crystal & symmetry & case & functional & remark & result \\
\hline
HfO2 & Pca21 & Y on Hf's site next to a vacancy of O, charge +2, spin 1/2, on the O site with 3 Hf at a mean 2.10 Å, about C1 symmetry, nucleus: Hf with 7 O at 2.01 to 2.25 Å, 3.09 Å from the atom with the most spin & HSE06 & the electron may be partly the host's own & Voronoi spin population of the atom -0.006 electrons; d contribution to the site's PAW-sphere spin magnetisation -0.006 electrons \\
monoclinic zirconium oxide & - & F_O-Fᵢ pair, charge -1, spin 1/2, on the O site with 3 Zr at a mean 2.09 Å, about C1 symmetry, nucleus: Zr with 7 O at 2.05 to 2.21 Å, 4.08 Å from the atom with the most spin & DD-PBE0 on HSE06 geometries & - & Voronoi spin population of the atom 0.009 electrons \\
bixbyite indium sesquioxide & - & Mo_In, charge +2, spin 1/2, on the In site with 6 O at a mean 2.19 Å, about C2 symmetry, nucleus: Mo with 6 O at 1.87 to 2.19 Å, part of the defect and with the most spin & HSE06 & - & Voronoi spin population of the atom 0.813 electrons; s-orbital spin population in the atom's PAW sphere 0.003 electrons; d contribution to the site's PAW-sphere spin magnetisation 0.753 electrons; f component of the site's PAW-sphere spin magnetisation 0.001 electrons \\
hafnon (hafnium orthosilicate) & - & Ti_Hf-V_Si pair, charge -3, spin 1/2, about Cs symmetry, nucleus: Si with 4 O at 1.62 to 1.63 Å, 3.72 Å from the atom with the most spin & DD-PBE0 on HSE06 geometries & - & Voronoi spin population of the atom 0.010 electrons \\
α-aluminium oxide & R3̄c & N_O-Y_Al pair, charge 0, spin 1/2, about C1 symmetry, nucleus: Y with 5 O at 2.06 to 2.28 Å and 1 N at 2.31 Å, part of the defect, 2.31 Å from the atom with the most spin & DD-PBE0 on HSE06 geometries & - & Voronoi spin population of the atom 0.027 electrons \\
cubic yttrium(III) oxide & Ia3̄ & Hf_Y-Oᵢ pair, charge 0, spin 1/2, on the Y site with 6 O at a mean 2.28 Å, about C1 symmetry, nucleus: Hf with 7 O at 2.11 to 2.23 Å, part of the defect, 2.11 Å from the atom with the most spin & r2SCAN on HSE06 geometries & this charge is never the stable one & Voronoi spin population of the atom -0.014 electrons \\
4H-SiC & P63mc & Ga on Si's site next to a vacancy of C, 4H polytype, charge 0, spin 1/2, on the hexagonal site of Si and the quasi-cubic site of C, about Cs symmetry, nucleus: Si with 4 C at 1.88 to 1.89 Å, 3.03 Å from the atom with the most spin, mean of 2 alike & PBEsol on HSE06 geometries & - & Voronoi spin population of the atom 0.019 electrons \\
Ge (germanium) & - & N_Ge-Oᵢ pair, at the measured lattice, charge 0, spin 1/2, about C1 symmetry, nucleus: Ge with 4 Ge at 2.45 Å, 6.17 Å from the atom with the most spin & DD-PBE0 on HSE06 geometries & - & Voronoi spin population of the atom 0.020 electrons \\